When the (110) surface of CoNi3 [P4/mmm] (6.9 Å film) is calculated with PBEsol, the mean NN distance is 2.386 Å, the slab thickness between the outermost nuclei is 5.101 Å and the separation of the closest pair of atoms is 2.364 Å.

When the (110) surface of Ta2Ru3IrAl2 [P4mm] (6.5 Å film) is calculated with r2SCAN, the mean NN distance is 2.604 Å, the slab thickness between the outermost nuclei is 4.646 Å and the separation of the closest pair of atoms is 2.530 Å.

We ran PBEsol on Al₆AuDy₂Si₄(101̄1) surface [R3̄m, #166] (3.6 Å thin film) (remark: not the ground state) and found that its mean NN distance is 2.518 Å, its slab thickness between the outermost nuclei is 5.037 Å and its separation of the closest pair of atoms is 2.434 Å.

When the (010) surface of Ba5SnS6 [C2/m] (13.3 Å film) is calculated with HSE06, the mean NN distance is 2.931 Å, the slab thickness between the outermost nuclei is 11.06 Å and the separation of the closest pair of atoms is 2.645 Å.

When a slab cut parallel to the (110) plane of TlHg (~11 Å thick, outermost Hg replaced by Mg) is calculated with PBEsol, the mean NN distance is 3.150 Å, the distance between the outermost atomic planes is 8.038 Å and the substituent–host nearest-neighbor distance in the film is 3.130 Å.

When In₈Co(101̄0) surface [P6̄2m, #189] (20.2 Å thin film) is calculated with r2SCAN, the mean NN distance is 2.803 Å, the slab thickness between the outermost nuclei is 18.11 Å and the separation of the closest pair of atoms is 2.712 Å.

We ran r2SCAN on Ta₃Zr₂Ge₄(100) surface [P2₁/c, #14] (13.0 Å thin film) and found that its mean NN distance is 2.626 Å, its slab thickness between the outermost nuclei is 12.04 Å and its separation of the closest pair of atoms is 2.536 Å.

We ran r2SCAN on the (110) surface of NiCu2Zn3 [P4/mmm] (7.5 Å film) and found that its mean NN distance is 2.489 Å, its slab thickness between the outermost nuclei is 5.764 Å and its separation of the closest pair of atoms is 2.406 Å.

We ran r2SCAN on MoGaO₄F(001) surface [P4/nmm, #129] (8.0 Å thin film) and found that its mean NN distance is 1.792 Å, its slab thickness between the outermost nuclei is 6.130 Å and its separation of the closest pair of atoms is 1.756 Å.

We ran PBEsol on a slab cut parallel to the (010) plane of Au₄TiMg (t_film ≈ 9 Å, surface ∥ parent {001}_tet, Cu replacing the outermost Au) and found that its mean NN distance is 2.634 Å, its distance between the outermost atomic planes is 6.771 Å and its substituent–host nearest-neighbor distance in the film is 2.601 Å.

We ran PBEsol on the (100) surface of Fe3Ni [Immm] (8.6 Å film) and found that its mean NN distance is 2.369 Å, its slab thickness between the outermost nuclei is 7.157 Å and its separation of the closest pair of atoms is 2.316 Å.

When a slab cut parallel to the (010) plane of SnBa₃Cl₂ (film thickness ~10 Å, plane indexed on the ordered lattice, Ca replacing the outermost Ba atoms) is calculated with PBEsol, the mean NN distance is 3.044 Å, the distance between the outermost atomic planes is 6.737 Å and the substituent–host nearest-neighbor distance in the film is 2.914 Å.

When Ni₃CoFe₃(112̄0) surface [R3m, #160] (6.2 Å thin film) is calculated with PBEsol, the mean NN distance is 2.369 Å, the slab thickness between the outermost nuclei is 5.067 Å and the separation of the closest pair of atoms is 2.283 Å.

When the (100) surface of Ag3Al [C2/m] (4.0 Å film) is calculated with r2SCAN, the mean NN distance is 2.718 Å, the slab thickness between the outermost nuclei is 2.648 Å and the separation of the closest pair of atoms is 2.676 Å.

We ran r2SCAN on NbGe(001) surface [P2₁3, #198] (15.3 Å thin film) and found that its mean NN distance is 2.633 Å, its slab thickness between the outermost nuclei is 13.70 Å and its separation of the closest pair of atoms is 2.606 Å.

We ran r2SCAN on AlMn₂Si(100) surface [I4/mmm, #139] (3.7 Å thin film) and found that its mean NN distance is 2.532 Å, its slab thickness between the outermost nuclei is 2.498 Å and its separation of the closest pair of atoms is 2.484 Å.

When a slab cut parallel to the (110) plane of VNb₄C₅ (t_film ≈ 9 Å, surface ∥ parent {321}_cubic, outermost Nb → Ta) is calculated with PBEsol, the mean NN distance is 2.060 Å, the distance between the outermost atomic planes is 7.880 Å and the substituent–host nearest-neighbor distance in the film is 1.995 Å.

We ran HSE06 on HgCd₂SeTe₂(010) surface [Cmc2₁, #36] (3.9 Å thin film) and found that its mean NN distance is 2.659 Å, its slab thickness between the outermost nuclei is 2.163 Å and its separation of the closest pair of atoms is 2.598 Å.

We ran r2SCAN on Ga₂Cu₂ZrY(112̄0) surface [P6̄m2, #187] (8.5 Å thin film) and found that its mean NN distance is 2.582 Å, its slab thickness between the outermost nuclei is 6.601 Å and its separation of the closest pair of atoms is 2.438 Å.

When Cu₈Fe(001) surface [I4/mmm, #139] (3.5 Å thin film) is calculated with r2SCAN (remark: not the ground state), the mean NN distance is 2.465 Å, the slab thickness between the outermost nuclei is 1.970 Å and the separation of the closest pair of atoms is 2.449 Å.

When GaFeV(110) surface [I4mm, #107] (6.0 Å thin film) is calculated with r2SCAN, the mean NN distance is 2.365 Å, the slab thickness between the outermost nuclei is 4.572 Å and the separation of the closest pair of atoms is 2.265 Å.

When Cr₄W₃V(110) surface [P4/mmm, #123] (6.3 Å thin film) is calculated with r2SCAN, the mean NN distance is 2.517 Å, the slab thickness between the outermost nuclei is 4.210 Å and the separation of the closest pair of atoms is 2.471 Å.

When the (001) surface of Pb2PdCl6 [P21/c] (8.1 Å film) is calculated with HSE06, the mean NN distance is 2.465 Å, the slab thickness between the outermost nuclei is 6.970 Å and the separation of the closest pair of atoms is 2.302 Å.

When AlRh₂Sc₃(110) surface [P4/mmm, #123] (6.8 Å thin film) is calculated with r2SCAN, the mean NN distance is 2.732 Å, the slab thickness between the outermost nuclei is 4.730 Å and the separation of the closest pair of atoms is 2.598 Å.